Calculated properties

| compound | space group | case | method | lowest ω_opt(Γ) (< 0 if imaginary) [cm⁻¹] | direction-averaged optical dielectric constant | direction-averaged n(0) | Δn (ne − no) |
|---|---|---|---|---|---|---|---|
| Sr2H2ClBr | P4mm | at 4 GPa | GGA-PBEsol | 99.14 | 4.080 | 2.020 | 0.010 |